Calculated properties

formula; system; theory; remark; result
methylated amorphous SiO2 as a model for SiOCH, with 2.8 Si–CH3 nm⁻² and 1.4 OH nm⁻²; "reaction C4H12NSi* + H2 → C4H13NSi + H* at a full inhibitor layer of bis(dimethylamino)dimethylsilane (bound by SiMe2(NMe2)2 + H* → SiC4H12N* + C2H7N; 0.7 per nm²), 1.45 nm² surface unit cell, gas-phase pressure of 10 Pa"; transition-state theory on rev-vdW-DF2//r²SCAN+rVV10; "r2SCAN+rVV10 missed its lab check on layers' densities and losses; one patch of a glass that a learned potential made; the slab may have a lower form"; "Arrhenius activation energy at 250 °C, relative to the adsorbed state 2.44 eV; log10 k_fwd (k_fwd in s⁻¹, adsorbed reactant) at 250 °C -13.8; log10(k_rev/s⁻¹) at 250 °C -0.9; log10 of the reaction probability per impingement at T = 250 °C -26.6"
bare W(110) slab; "reaction Ru(EtCp)2 → C14H17Ru* + H* (by C-H scission; Ru(EtCp)2 = bis(ethylcyclopentadienyl)ruthenium) at a full inhibitor layer of butanal (bound by butanal → C4H7O* + ½ H2; 4.0 per nm²), less one molecule per cell,, 1.48 nm² surface unit cell, gas-phase pressure of 10 Pa"; transition-state theory on r²SCAN+rVV10; "not checked against measurements; with estimated vibrations"; "Arrhenius activation energy at 250 °C, relative to the adsorbed state 0.30 eV; log10 of the forward prefactor in s⁻¹ at 250 °C, with the adsorbed state as the initial state 12.6; log10 k_fwd (k_fwd in s⁻¹, adsorbed reactant) at 250 °C 9.7; log10(k_rev/s⁻¹) at 250 °C 5.2; log10 of the reaction probability per impingement at T = 250 °C -0.4"
bare Cu(111) slab; "reaction Hf(NMe2)4 → C8H23HfN4* + H* (by C-H scission; Hf(NMe2)4 = tetrakis(dimethylamido)hafnium) at a full inhibitor layer of pyridine (bound by pyridine → C5H4N* + ½ H2; 4.7 per nm²), less one molecule per cell,, 1.48 nm² surface unit cell, gas-phase pressure of 10 Pa"; transition-state theory on r²SCAN+rVV10; "not checked against measurements; from a constrained structure, not a true saddle; with estimated vibrations"; "Arrhenius activation energy at 250 °C, relative to the adsorbed state 1.38 eV; log10 of the forward prefactor in s⁻¹ at 250 °C, with the adsorbed state as the initial state 9.9; log10 k_fwd (k_fwd in s⁻¹, adsorbed reactant) at 250 °C -3.4; log10 of the reaction probability per impingement at T = 250 °C -14.1"
amorphous Si3N4 with 4.3 NH2 and 4.3 NH per nm², carrying the product of N-H* + WCl5 → N-WCl4* + HCl; reaction WCl4* + H2 → WHCl3* + HCl, 1.16 nm² cell, gas at 10 Pa; transition-state theory on r²SCAN+rVV10; "not checked against measurements; its edge-sharing tetrahedra may be unusually reactive; one patch of a glass that a learned potential made; the slab has a lower form"; "Arrhenius activation energy at 250 °C, relative to the adsorbed state 1.20 eV; log10 of the forward prefactor in s⁻¹ at 250 °C, with the adsorbed state as the initial state 10.5; log10 k_fwd (k_fwd in s⁻¹, adsorbed reactant) at 250 °C -1.1; log10(k_rev/s⁻¹) at 250 °C 8.4; Arrhenius activation energy for desorption of the gaseous product at 250 °C 0.43 eV; log10(A_des / s⁻¹) for the gaseous product at 250 °C 15.1"